DFT results

Task: estimate the DD-PBE0 on HSE06 geometries result for Ga on Al's site next to a vacancy of N in wurtzite AlN (P63mc) (charge 0, spin 1/2, about C1 symmetry, nucleus: Al with 3 N at 1.87 to 1.90 Å, 3.13 Å from the atom with the most spin) (remark: the isotropic part lacks core polarization).
Answer: ²⁷Al isotropic hyperfine coupling constant 133 MHz and ²⁷Al anisotropic hyperfine constant b (A∥ = a + 2b) 12.0 MHz

Task: estimate the r2SCAN result for diffusion of interstitial tantalum in Ni3 Si1 (Pm3̄m, cubic) (remark: not checked against measurements; a lower, disordered structure isn't counted).
Answer: migration barrier in all three dimensions 2.16 eV and solution energy at the highest saddle point, relative to bulk Ta 6.27 eV

Q: What does r2SCAN give for regular Si-O bonding site near the all-amorphous interface of Y₂O₃ on SiO₂ (0.7 Å into the amorphous SiO2 from interface 1, total charge 0, reaction: among the atoms of Si-O + a free H atom, a step that breaks Y-O, Y-O and Si-O and forms Y-O, Y-O, Y-O and O-H) (remark: one path at one site in one model; an end point may not be fully relaxed; may include a change elsewhere in the stack; not checked against measurements)?
A: The initial-state energy referenced to the neutral site and a free hydrogen atom is 0.10 eV and the E_fin relative to the isolated neutral site and a free H atom is -0.41 eV.

Task: estimate the r2SCAN ΔSCF result for a Ga atom (with a share of the trapped electrons; neighbours O at 1.90, 1.91, 1.97 and 2.34 Å; nearest metal Ga at 2.65 Å; 1.53 Å from the defect) at an O vacancy (charge 0; the missing O was bonded to 3 Ga; nearest metals Ga at 1.5 Å, Ga at 1.6 Å, Ga at 2.2 Å, Ga at 3.1 Å and Zn at 3.5 Å) in amorphous gallium-zinc oxide (5:1 Ga:Zn) (remark: not checked against measurements; a learned potential made the glass).
Answer: gallium 2p core-level binding energy minus its mean value in the film without defects -0.30 eV

Q: What does r2SCAN give for a nitrogen-for-oxygen substitution in cubic Sc₂O₃ (Ia3̄, cubic) (μ_tot(q = +3) = 2 μB, μ_tot(q = +2) = 1 μB) (remark: one charge is never the lowest (negative U); from an extrapolated curve; such barriers missed their lab check, and real ones can be far lower)?
A: The Marcus barrier for electron capture in charge state +3 is 1.80 eV and the hole capture barrier from Marcus theory (initial charge state +2) is 0.11 eV.

Q: What does r2SCAN with semicore states give for an O atom (bonded to 1 In and 3 Zn at 1.97 to 2.18 Å) in amorphous indium-zinc oxide (1:3 In:Zn) (sample 7, generated by quenching, no defect introduced) (remark: such values missed their lab check; a learned potential made the glass)?
A: The ¹⁷O quadrupole coupling C_Q (eQV_zz/h) is 3.55 MHz.

Task: estimate the HSE06 ΔSCF on r2SCAN+rVV10 geometries result for an F atom (bonded to Mo, and to La of the surface; accepting 2 H bonds from O) of intact adsorbed MoF6 on hydroxylated (0001) slab of hexagonal La₂O₃ (OH coverage: 10.0 nm⁻²) (areal coverage of 0.83 per square nanometer) (remark: not checked against measurements; one of several forms of this termination; the surface is metastable, as it has a lower form; a bond of the surface opens; a little less sure, as it converged slowly).
Answer: chemical shift ΔEb of the fluorine 1s binding energy relative to fluorine bonded to molybdenum in MoF₆ vapour -4.87 eV

Task: estimate the r2SCAN with HSE06 band edges result for a carbon-for-yttrium substitution in orthorhombic YF₃ (remark: the host's gap may be too narrow; this method missed its lab check).
Answer: charge-state transition level (+/-) referenced to the VBM 4.85 eV, charge-state transition level (+/-) under the CBM 5.40 eV, charge-state transition level (-/2-) referenced to the VBM 6.03 eV and charge-state transition level (-/2-) under the CBM 4.23 eV

Task: estimate the DD-r2SCAN result for a zinc-for-titanium substitution in antiferrodistortive SrTiO₃ (μ_tot(q = 0) = 0 μB, μ_tot(q = -1) = 1 μB) (remark: one charge is never the lowest (negative U); one vibration describes it poorly; depends on the cell's size; may include a distortion of the host itself; such values missed their lab check).
Answer: effective phonon energy at charge 0, 0/-1 configuration coordinate 59 meV and effective phonon energy at charge -1, 0/-1 configuration coordinate 27 meV

Task: estimate the HSE06 result for interstitial O near the interfaces of Hf₀.₅Zr₀.₅O₂ on an interfacial SiO₂ layer on Si(001) (interface 4 (lower (001) face of Si, against SiO₂), 0.1 Å into the Si, coordinated by 2 Si in charge state 0 and by 2 Si in charge state -2) (remark: one site in one model; the defect moves or rebonds away from this site).
Answer: net spin magnetic moment in charge state 0 0.00 Bohr magnetons, d(O–Si), shortest bond of the O atom, q = 0 1.601 angstrom and IAO-based partial atomic charge on O at total charge 0 -0.92 e

Q: What does r2SCAN give for an interstitial sulfur atom in alpha-BeO (in the most stable geometry along its diffusion pathway) (remark: not checked against measurements)?
A: The defect relaxation volume in charge state -2 at EF = E_VBM is 31.8 Å³ and the charge-state -2 relaxation volume, Fermi level pinned to the conduction band edge is 16.0 Å³.

Task: estimate the PBE0-D3(BJ)/SMD//B3LYP-D4 result for NH₂O⁻ attack in aqueous solution that breaks the Si–Si bond of SiH₂-Si on a (100)-type edge of a ten-atom silicon cage passivated with hydrogen (3 additional explicit water molecules, 1 M etchant, associative mechanism) (remark: this method missed its lab check; no saddle was found, so a constrained structure stands in for it; in ωB97M-V/SMD it lies below a neighboring minimum, so is no barrier from that side).
Answer: free-energy change at 25 °C on going from the isolated reactants to the third transition state (formation of the Si-O bond) 55.5 kJ mol⁻¹

Q: What does LDA give for (Na, F) co-substituted perovskite BaTiO₃ (1 Na on Ba sites and 1 F on O sites per 8 formula units) (clamped single-domain crystal at 0 K, lowest-energy atomic arrangement found, optimized at zero stress, space group Cm, referred to pseudocubic axes a ≤ b ≤ c) (remark: the same calculation in r2SCAN+rVV10 missed its lab check; functionals disagree over twofold along one direction; functionals give different space groups; the cell is polar, so this may be a frozen ferroelectric's response)?
A: The mean zero-frequency dielectric permittivity ε(0) is 137, the total (electronic + ionic) dielectric constant along a is 185, the static permittivity in the b direction is 185 and the zero-frequency relative permittivity for E ∥ c is 41.1.

Q: What does r2SCAN+rVV10 give for a 4-atom Mg cluster on the bare GaAs(110) surface (most stable configuration found, no reaction with the surface) (remark: this method missed its lab check; may include a change of the surface itself; a larger cell may hold a lower, longer shape; the flat form isn't level)?
A: The binding energy of one atom to the rest of the adsorbed cluster, relative to an isolated adatom (positive if bound) is -0.12 eV.

Task: estimate the r2SCAN+rVV10 result for a polar o-phase (Pca21) Hf₀.₅Zr₀.₅O₂ (111) layer between two grounded Rh (111) contacts (6 cation planes thick, ordered alloy, fcc Rh strained to fit the film, abrupt single-domain model, polarization counted from cubic fluorite, with 1/2 O removed and 1/2 F added for each outermost cation at its top interface, polarized away from the top interface) (remark: not checked against measurements).
Answer: Pz(mid-film structure) − Pz(cubic fluorite) at zero field 35.3 μC/cm2, D (mid-film) 36.7 μC/cm2, strain normal to the interface at the film's mid-thickness, taking bulk with the same in-plane lattice as zero -0.1 % and mean cation–anion relative polar displacement along the plane normal in the bulk 0.17 angstrom

Task: estimate the HISS result for interstitial O₂ in an amorphous In–Ga–Zn oxide with atomic ratio In:Ga:Zn = 3:1:2 (averaged over sites lining the voids) (remark: a learned potential made the glass; not checked against measurements, and a related check on crystals missed).
Answer: effective electron correlation energy (U) 0.15 eV

Q: What does rev-vdW-DF2 give for the reaction Ir(hfac)(CO)2* → Ir(hfac)(CO)* + CO* on Ir(211) precovered with 7.7 CO per nm² (1.82 nm² cell, hfac: hexafluoroacetylacetonate) (remark: this method missed its lab check on clean surfaces' barriers; it may split as it lands)?
A: The Ea from the adsorbed reactant is 0.17 eV.

Task: estimate the HISS result for the complex formed by a substitutional arsenic atom and a substitutional phosphorus atom in diamond-cubic Ge (Fd3̄m, cubic) (μ_tot(q = +2) = 0 μB, μ_tot(q = +1) = 1 μB) (remark: the pair isn't bound at some charges; from an extrapolated curve; such barriers missed their lab check, and real ones can be far lower).
Answer: classical barrier for electron capture at charge state +2 (configuration-coordinate diagram) 0.21 eV, Marcus barrier for electron capture in charge state +2 0.07 eV and hole capture barrier from Marcus theory (initial charge state +1) 0.00 eV

Task: estimate the PBEsol ΔSCF on r2SCAN+rVV10 geometries result for a Zn atom (in C2H5Zn; bonded to C, and to 2 O of the surface) of the adsorbed product of the step O-H* + ZnEt2 → O-ZnEt* + C2H6 on rutile SnO₂(110) bearing terminal and bridging OH at 4.7 and 4.7 nm⁻² respectively (areal coverage of 0.78 per square nanometer) (remark: not checked against measurements; the product may have lower forms).
Answer: Zn 2p3/2 binding energy shift with respect to the Zn atom bonded to 2 C in ZnEt2 vapour -1.23 eV

Task: estimate the harmonic transition-state theory on RPBE//rev-vdW-DF2 result for the surface reaction SiHCl₃_ad → SiCl₃_ad + H_ad on Si-terminated Mo₃Si(110) in the presence of 8.9 coadsorbed C per nm² (supercell area of 1.35 nm²) (remark: the surface itself rearranges; an adsorbed state may be short-lived; may include a further rebuilding of the surface).
Answer: log10 kb (s⁻¹ per site, unit coverages) at 300 °C -1.7

Task: estimate the r2SCAN+rVV10 + harmonic transition-state theory result for a singly coordinated O bonded to one Al near the a-Al₂O₃/monolayer WSe₂ interface (1.1 Å into the amorphous Al2O3 from interface 2, total charge 0, reaction: O-H + H′2 → O-H′ + HH′) (remark: one path at one site in one model; only H's modes are counted; no tunnelling; not checked against measurements).
Answer: deuterium kinetic isotope effect (kH/kD) on the forward rate constant at 125 °C 1.0, deuterium kinetic isotope effect (kH/kD) on the forward rate constant at 400 °C 1.3, deuterium kinetic isotope effect (kH/kD) for the backward reaction at 125 °C 1.0 and deuterium kinetic isotope effect (kH/kD) for the backward reaction at 400 °C 1.3

Q: What does DD-r2SCAN give for Sn on In's site next to interstitial O in InGaZnO4 (P2/m) (with its cations ordered, on the In site with 6 O neighbours at a mean 2.19 Å, net spin 1 μB at charge 0 and 0 μB at charge -1) (remark: one charge is never the lowest (negative U); it has rearranged away from the named sites; the pair isn't bound at some charges)?
A: The offset ΔQ of the potential energy curve minima for charge states 0 and -1 is 7.66 amu^½ Å and the maximum ionic displacement between the 0 and -1 charge states is 1.08 angstrom.

Q: What does PBEsol give for Ti₃₆Si₂₄C₄₀ in the amorphous state (melt-and-quench method) (remark: some light atoms bonded to each other; not fully relaxed; a learned potential made the glass)?
A: The total DOS per atom at the Fermi energy is 0.40 states/(eV atom).

Q: What does r2SCAN give for substitutional W on the Si site near the Si(001) surface covered with Si₄O₅N₂ (1.4 Å deep in the a-Si₄O₅N₂ layer measured from interface 2, bonded to 1 N and 3 O) (remark: one site in one model; the same calculation in HSE06 missed its lab check)?
A: The thermodynamic transition level ε(+1/0) relative to the Si valence band maximum is 0.36 eV.